{"formula": "trigonal PbGe₂", "sg": "P3̄m1, No. 164", "case": "lattice parameters set to SnGe₂ values", "xc": "DFT (PBE)", "average DOS within approximately ±0.2 eV of the Fermi level [states/eV per atom]": 0.141}
{"formula": "LiMgPdAu", "sg": "F-43m", "xc": "LDA (VWN)", "average DOS within approximately ±0.2 eV of the Fermi level [states/eV per atom]": 0.330, "mean Fermi speed [10⁵ m/s]": 8.333}
{"formula": "orthorhombic Ta₃VC₄", "sg": "Pmmm, No. 47", "xc": "DFT (PBEsol)", "average DOS within approximately ±0.2 eV of the Fermi level [states/eV per atom]": 0.386}
{"formula": "Ag2CuSn", "sg": "P3m1", "xc": "DFT-LDA", "average DOS within approximately ±0.2 eV of the Fermi level [states/eV per atom]": 0.328}
{"formula": "monoclinic PdAg₃Sn₄", "sg": "P2/m, No. 10", "xc": "vdW-DF2", "average DOS within approximately ±0.2 eV of the Fermi level [states/eV per atom]": 0.472}
{"formula": "MnP-type NiGe", "case": "[001]–[100] shear strain: +1.5%", "xc": "DFT (PBEsol)", "average DOS within approximately ±0.2 eV of the Fermi level [states/eV per atom]": 0.300, "strain-induced change in total energy [meV per atom]": 1.107, "τ [GPa]": 1.771}
{"formula": "orthorhombic Nb₂V₃Mo₃", "sg": "Pmm2, No. 25", "xc": "DFT (PBE)", "average DOS within approximately ±0.2 eV of the Fermi level [states/eV per atom]": 1.030}
{"formula": "rhombohedral Ta₃W₂C₅", "sg": "R3̄m, No. 166", "xc": "DFT (PBEsol)", "average DOS within approximately ±0.2 eV of the Fermi level [states/eV per atom]": 0.326}
{"formula": "RuRhCo2", "sg": "P3m1", "case": "+1.5% biaxial strain in the (0001) plane", "xc": "rSCAN", "average DOS within approximately ±0.2 eV of the Fermi level [states/eV per atom]": 1.039, "mean Fermi speed [10⁵ m/s]": 3.436, "spin polarization near E_F [%]": -18.70, "maximum local spin moment [μB]": 1.943}
{"formula": "orthorhombic BiVO₄", "sg": "Cmmm, No. 65", "xc": "DFT (PBEsol)", "remark": "doubtful", "average DOS within approximately ±0.2 eV of the Fermi level [states/eV per atom]": 0.099}
{"formula": "monoclinic Pt₅RuGe₂Si", "sg": "Pm, No. 6", "case": "-2% (100) biaxial strain", "xc": "RPBE", "average DOS within approximately ±0.2 eV of the Fermi level [states/eV per atom]": 0.567}
{"formula": "C40 VSi₂", "case": "-1.5% (101̄0) biaxial strain", "xc": "r2SCAN meta-GGA", "average DOS within approximately ±0.2 eV of the Fermi level [states/eV per atom]": 0.520, "strain-induced change in total energy [meV per atom]": 8.972, "mean in-plane stress (negative in compression) [GPa]": -7.958}
{"formula": "trigonal TaVCN", "sg": "P3m1, No. 156", "case": "+4.5% (101̄0) biaxial strain", "xc": "TPSS", "average DOS within approximately ±0.2 eV of the Fermi level [states/eV per atom]": 0.729, "mean Fermi speed [10⁵ m/s]": 2.641}
{"formula": "orthorhombic HfZrTaNb₂N₅", "sg": "Imm2, No. 44", "case": "[001]–[100] shear strain: +3.6%", "xc": "DFT (PBE)", "average DOS within approximately ±0.2 eV of the Fermi level [states/eV per atom]": 0.385, "strain-induced change in total energy [meV per atom]": 9.235, "τ [GPa]": 7.558}
{"formula": "hexagonal RuPt", "sg": "P6̄m2, No. 187", "case": "external pressure of 6 GPa", "xc": "AM05", "average DOS within approximately ±0.2 eV of the Fermi level [states/eV per atom]": 1.314, "mean Fermi speed [10⁵ m/s]": 3.766}
{"formula": "hexagonal Ba₂Ag₂CSe", "sg": "P6̄m2, No. 187", "case": "external pressure of 1.5 GPa", "xc": "DFT (PBEsol)", "remark": "doubtful", "average DOS within approximately ±0.2 eV of the Fermi level [states/eV per atom]": 0.091}
{"formula": "cubic EuPt₃", "sg": "Fm3̄m, No. 225", "xc": "DFT (PBEsol)", "remark": "doubtful", "average DOS within approximately ±0.2 eV of the Fermi level [states/eV per atom]": 1.530, "spin polarization near E_F [%]": 46.85}
{"formula": "rhombohedral MgAl", "sg": "R3̄m, No. 166", "xc": "r2SCAN meta-GGA", "average DOS within approximately ±0.2 eV of the Fermi level [states/eV per atom]": 0.384, "mean Fermi speed [10⁵ m/s]": 12.42}
{"formula": "NbSe₂", "case": "2D form, +1% in-plane biaxial strain", "xc": "r2SCAN meta-GGA", "average DOS within approximately ±0.2 eV of the Fermi level [states/eV per atom]": 0.969, "strain-induced change in total energy [meV per atom]": 2.647, "average in-plane stress (tensile positive) [N/m]": 1.244}
{"formula": "monoclinic PdNi₂", "sg": "C2/c, No. 15", "case": "-0.8% (010) biaxial strain", "xc": "DFT (PBEsol)", "average DOS within approximately ±0.2 eV of the Fermi level [states/eV per atom]": 1.590, "spin polarization near E_F [%]": -80.40, "maximum local spin moment [μB]": 0.774, "strain-induced change in total energy [meV per atom]": 2.005, "mean in-plane stress (negative in compression) [GPa]": -3.098}
{"formula": "trigonal Pt₂Pd₃Ge₂Sn₃", "sg": "P3m1, No. 156", "case": "external pressure of 2 GPa", "xc": "SCAN", "average DOS within approximately ±0.2 eV of the Fermi level [states/eV per atom]": 0.445}
{"formula": "tetragonal Fe₃Pt₂Co₃", "sg": "P4̄m2, No. 115", "case": "(001) plane strained biaxially by +1%, remaining dimensions unchanged", "xc": "DFT (PBE)", "average DOS within approximately ±0.2 eV of the Fermi level [states/eV per atom]": 0.995, "spin polarization near E_F [%]": -64.23, "maximum local spin moment [μB]": 2.829, "mean in-plane stress (negative in compression) [GPa]": 4.060}
{"formula": "trigonal CuSb₂GaTe₅", "sg": "P3m1, No. 156", "case": "+3.6% (0001) biaxial strain", "xc": "optB88-vdW", "average DOS within approximately ±0.2 eV of the Fermi level [states/eV per atom]": 0.343}
{"formula": "tetragonal TiAl₃", "sg": "I4/mmm, No. 139", "case": "lattice parameters set to ZrAl₃ values", "xc": "r2SCAN+rVV10", "average DOS within approximately ±0.2 eV of the Fermi level [states/eV per atom]": 0.342}